Computed values

C15 Cr2Zr by optB86b-vdW => E_f 0.0 eV/atom